{"formula": "Si(100)-(2×1), with one H on each dimer atom", "case": "C atom (in C7H7O; bonded to 2 H, O and C) of reacted benzaldehyde (turned into C7H7O (with H from the slab, on Si)), coverage 0.85 per nm²", "xc": "r2SCAN+rVV10", "remark": "other products may be lower", "C–H bond length [Å]": 1.10, "C–O bond length [Å]": 1.42, "internuclear distance of the carbon-carbon bond [Å]": 1.50, "height h above the top non-H atom of the adsorbate-free slab [Å]": 2.1}
{"formula": "N vacancy close to the Al0.25Ga0.75N(0001)/Al2O3 interface", "case": "Al2O3 on Ga-face Al0.25Ga0.75N(0001), interface 1, 4.0 Å deep in the Al0.25Ga0.75N, 2 Al + 2 Ga neighbours", "xc": "HISS", "remark": "one site in one model; a metastable level in HSE06; the same calculation in HSE06 missed its lab check", "E_t − E_v (+3/+2), Al0.25Ga0.75N [eV]": 1.04, "E_t − E_v (+2/+1), Al0.25Ga0.75N [eV]": 1.05}
{"formula": "hydroxylated α-cristobalite SiO2(101) with 4.9 single silanols per nm²", "case": "reaction O-InMe2* + O3 → O-InMe(CH2-OOOH)* (oxidant's insertion; following O-H* + InMe3 → O-InMe2* + CH4; the grafted In is bonded to one O and one OH of the surface), slab model with a 1.63 nm² lateral cell", "xc": "rev-vdW-DF2//r2SCAN+rVV10", "remark": "not checked against measurements; one determinant describes ozone poorly", "relative energy of the transition state (zero = separated reactants) [eV]": 0.52, "activation energy of the reverse reaction [eV]": 2.33}
{"formula": "bare Ru(0001)", "case": "reaction HfCl4 → HfCl3* + Cl* at a full inhibitor layer of 2,2,6,6-tetramethyl-3,5-heptanedione (enol) (bound by Hthd → C11H19O2* + ½ H2; 1.9 per nm²), less one molecule per cell,, 1.57 nm² cell", "xc": "r2SCAN+rVV10", "remark": "not checked against measurements", "ΔE_TS (vs. separated reactants) [eV]": -2.84, "E_TS − E_IS, with the adsorbed state as initial state (IS) [eV]": 0.21, "ΔE_TS, inhibited minus uninhibited surface, each at its best site [eV]": -0.02, "reaction energy with the products still adsorbed, referenced to the separated reactants [eV]": -2.91}
{"formula": "elementary step CH3CHCHCCH* → CH3CCHCCH* + H* at the Al/Ir-terminated (110) surface of IrAl", "xc": "rev-vdW-DF2", "remark": "this method missed its lab check", "reaction barrier measured from the adsorbed reactant [eV]": 0.78, "apparent activation energy relative to the gas-phase reactant [eV]": -2.07}
{"formula": "the gas-phase dissociation SiH(OSiH3) → SiH + SiH3O", "xc": "CCSD(T)//ωB97X-D3(BJ)", "remark": "not checked against measurements", "bond dissociation energy at 0 K [eV]": 5.34}
{"formula": "ZrF⁻ + H dissociation channel of electron attachment to an isolated ZrHF molecule", "xc": "r2SCAN-D4//ωB97X-D3(BJ)", "remark": "not checked against measurements", "minimum energy thermochemically required for the reaction at 0 K [eV]": 2.23}
{"formula": "elementary step CH3OH* → CH3* + OH* on NiSi(111) with mixed Ni/Si termination", "xc": "optB88-vdW//rev-vdW-DF2", "remark": "not checked against measurements", "reaction energy E_rxn, non-interacting separate adsorbates [eV]": -2.25}
{"formula": "Rh(acac)(CO)2 adsorbed on Rh(111) precovered with 7.6 O per nm²", "case": "1.57 nm² cell, acac: acetylacetonate", "xc": "optB88-vdW//rev-vdW-DF2", "remark": "the same calculation in rev-vdW-DF2 missed its lab check on clean surfaces; the layer rearranges into a higher form than its reference, and a lower one may exist; the search may have missed a lower arrangement of the layer", "E_ad (negative = bound) [eV]": -1.57, "change in adsorption energy relative to the clean surface (positive = weaker binding) [eV]": 1.70}
{"formula": "NH2/NH-terminated β-Si3N4(0001) with 6.0 NH2 nm⁻² and 6.0 NH nm⁻²", "case": "C atom (in C2H11AlHfN3; bonded to 3 H and Al; C-Al 1.97 Å) of the adsorbed product of the step Hf-N-H* + AlMe3 → Hf-N-AlMe2* + CH4 (earlier: HfCl4 binds at N-H and loses Cl as HCl, then NH3 replaces the grafted group's Cl with NH2, releasing HCl (three times)), coverage = 0.67/nm2", "xc": "r2SCAN ΔSCF on r2SCAN+rVV10 geometries", "remark": "not checked against measurements; the product may have lower forms", "ΔBE(C 1s) vs. C bonded to 3 H and Al in AlMe3(g) [eV]": -2.63, "initial-state contribution to the C 1s core-level shift relative to C bonded to 3 H and Al in gas-phase AlMe3 [eV]": -1.77, "final-state (screening) part of the C 1s shift (relative to C bonded to 3 H and Al in gaseous AlMe3) [eV]": -0.86}
{"formula": "the aqueous cleavage of the Si-Si bond of SiH2(OH)-SiH2SiH3 (a cluster model of silicon) by HF", "case": "3 further explicit waters, etchant at 1 mol/L, associative path", "xc": "ωB97M-V/SMD//B3LYP-D4", "remark": "this method missed its lab check; in ωB97M-V/SMD it lies below a neighboring minimum, so is no barrier from that side", "free energy of the third activated complex (H transfer) relative to the sum of the individual reactant free energies at 25 °C [kJ/mol]": 54.3}
{"formula": "step in which adsorbed AlH(CH3)2Cl and adsorbed NiCl react to give adsorbed Al(CH3)2Cl and adsorbed NiHCl on Al/Ni-terminated NiAl(110)", "xc": "r2SCAN+rVV10//rev-vdW-DF2", "remark": "this method puts whole depositions too far uphill", "reaction energy E_rxn, non-interacting separate adsorbates [eV]": -1.02}
{"formula": "transfer of NO from adsorbed Mo(NO) to the Mo(321) surface, leaving a Mo adatom", "xc": "harmonic transition-state theory on r2SCAN+rVV10//rev-vdW-DF2", "remark": "the same calculation in rev-vdW-DF2 missed its lab check on barriers", "log10 of the reverse rate constant in s⁻¹ at 300 °C, per site at unit coverages": 9.7}
{"formula": "Si(110):Cl", "case": "neutral Al atom on Si's site, slab model with a 1.25 nm² lateral cell", "xc": "r2SCAN+rVV10", "remark": "this method missed its lab check; includes the strain of a crowded layer", "E(top layer) − E(layer 6) [eV]": -0.56, "subsurface segregation energy from layer 6 to layer 2, negative if favored [eV]": 0.01, "segregation energy from the sixth atomic layer to the third atomic layer, negative if favourable [eV]": -0.07, "segregation energy from the sixth to the fourth atomic layer, negative if favourable [eV]": -0.06, "segregation energy from the sixth atomic layer to the top atomic layer, with that site's Cl gone to the gas as ½ Cl2 (negative if favourable) [eV]": 1.20}
{"formula": "Pt5TlSi (platinum thallium silicide)", "sg": "P4/mmm", "case": "r2SCAN-optimized geometry", "xc": "DFT (PBEsol)", "product of bulk resistivity and electron mean free path for current along a, with constant mean free path [×10⁻¹⁶ Ω m²]": 12.9, "ρ₀λ product along c (constant mean free path approximation) [×10⁻¹⁶ Ω m²]": 16.8, "ρλ (constant λ, from direction-averaged σ) [×10⁻¹⁶ Ω m²]": 14.0}
{"formula": "aqueous cleavage of the Si-N bond of SiH-NH at a corner of the cage Si4(NH)6, whose other corners bear H (a cluster model of silicon nitride) by water", "case": "3 further explicit waters, in pure water, a second alternative to the lowest path found, associative path", "xc": "ωB97M-V/C-PCM//B3LYP-D4", "remark": "this method missed its lab check; ωB97M-V's Si-N barriers are far below those from measured etch rates", "Gibbs free energy of activation ΔG‡ at 25 °C for the greatest climb from the reactants or any previously reached minimum [kJ/mol]": 85.8}